{"formula": "Sn3Ni4Sb9", "sg": "Cm, monoclinic", "xc": "r²SCAN", "bulk elastic modulus [GPa]": 81}
{"formula": "Ga2SrBa3Sb2O12", "sg": "Pn-3m, cubic", "xc": "r2SCAN for the defects, against the other code's G0W0 band edges", "p-type doping limit above the G0W0 VBM [eV]": 2.12}
{"formula": "ZrHfInLiS6", "sg": "C2, monoclinic", "xc": "HSE06", "theoretical direct band gap [eV]": 2.18}
{"formula": "Sc4Ti3WN8", "sg": "Pmmn", "case": "(011) surface", "xc": "r²SCAN", "workfunction [eV]": 3.05}